Computed values

Q: What does HSE06+SOC give for hole transport in ordered MgSe0.5S0.5 (space group I-42d)?
A: The Seebeck coefficient at 300 K (doping 1e+18 per cm³) is 626 μV/K, the Seebeck coefficient at 300 K (doping 1e+19 per cm³) is 430 μV/K, the Seebeck coefficient at 300 K (doping 1e+20 per cm³) is 251 μV/K and the Seebeck coefficient at 300 K (doping 1e+21 per cm³) is 107 μV/K.

Task: estimate the r2SCAN+SOC result for ZrGeTeSe3 (space group Cmc2_1) (remark: The undoped crystal's own electrons and holes change the coefficient by 10 μV/K or more up to 10¹⁸ per cm³ at 600 K and up to 10¹⁹ at 900 K, and the second set's often at heavier doping and lower temperature too. Those values hang on the gap, and on giving electrons and holes the same relaxation time. r2SCAN usually makes a gap too narrow. HSE06 gives these bands a gap of 0.86 eV).
Answer: undoped Seebeck coefficient with scattering by density of states (300 K) 392 μV/K, undoped Seebeck coefficient with scattering by density of states (600 K) 256 μV/K and undoped Seebeck coefficient with scattering by density of states (900 K) 195 μV/K

Task: estimate the PBEsol+SOC result for HfGeSe (space group P4/nmm).
Answer: resistivity at 300 K (a) 19 μΩ cm and resistivity at 300 K (c) 90 μΩ cm

Q: What does DFT-r2SCAN give for MgBi2S4 (space group C2/m) (for T = 300 K)?
A: The lattice thermal conductivity is 2.0 W/(m K), the isotopically pure lattice thermal conductivity is 2.0 W/(m K), the lattice thermal conductivity in 100 nm grains is 1.6 W/(m K), the lattice thermal diffusivity is 1.2 mm²/s, the isochoric heat capacity is 1.58 MJ/(m³ K) and the heat capacity weighted anharmonic linewidth percent of frequency is 3.5.